First-principles data

At the r2SCAN+rVV10 level, methanethiol adsorbed on clean W(110) surface (simulation cell cross-section 1.13 nm²) shows a shortest distance from the molecule's S to the surface's W of 2.42 Å and a net Bader charge of the adsorbed molecule of -0.20 e.